With HSE06-D3(BJ)//r²SCAN+rVV10, we obtain for the etch step (*O)2SiF2 + HF(g) + HF(g) → (*O)SiF3 + *OH + HF(g) (HF breaking the Si-O back bond, with a second HF as the proton's relay) on a-SiO2 with 4.1 F atoms/nm² (attack on the 1.61 Å bond of the Si with pre-reaction bonds to F (1.56, 1.58 Å) and O (1.60, 1.61 Å), in a cell of 1.45 nm²) (remark: r2SCAN+rVV10 missed its lab check on barriers; a lower adsorbed state, with the proton already passed, may exist; one patch of a glass that a learned potential made; one site of one small amorphous model; the surface is metastable, as it has a lower form) an activation barrier (from the adsorbed state) of 0.78 eV and an overall barrier (largest rise from any state to a later one, desorption included) of 0.78 eV.